We ran r2SCAN meta-GGA on Bi in W at 600 K and found that its ΔG_seg at grain boundaries is -2.478 eV, its solute segregation energy at the strongest trapping site is -2.946 eV and its excess volume per solute atom is 6.495 Å^3.
When tetragonal Zr5Te4(110) deposited on trigonal magnesium chloride (0001) is calculated with r²SCAN+rVV10, the smallest cross-interface atomic separation is 3.27 angstrom and the interfacial dipole shift is 0.43 eV.
We ran r²SCAN+rVV10 on orthorhombic vanadium monoboride (010) deposited on C15 YPt2(110) and found that its work of separation (WoS) is 4.06 J m-2, its smallest cross-interface atomic separation is 2.23 angstrom and its contact potential difference is -0.57 eV.
When cadmium(0001) on hafnium germanate (001) (scheelite type) is calculated with r²SCAN+rVV10 with HSE06 band edges, the electron barrier height is 1.21 eV.